Simulation summary

DFT-PBEsol predicts that lithium metaniobate (LiNbO3) (space group R-3, #148) (R3 order with 57% unlike pairs) has an energy per atom referenced to the R3c atomic arrangement of 120.1 meV/atom.
DFT-r2SCAN gives ScGaO3 (space group R32, #155) (R32 order with 12% unlike pairs) (remark: doubtful: it includes the strain energy of another functional's geometry) an energy per atom referenced to the R3c atomic arrangement of 1.811 meV/atom.
PBE+D2 gives scandium orthoaluminate (ScAlO3) (space group R3, #146) (R3 order with 50% unlike pairs) (remark: doubtful: it includes the strain energy of another functional's geometry) an energy per atom referenced to the R3c atomic arrangement of 38.96 meV/atom.
PET-OMAD-S (machine-learned potential) predicts that GaAlO3 (space group R-3, #148) (R-3 order with 62% unlike pairs) has an energy per atom referenced to the R3c atomic arrangement of 10.29 meV/atom.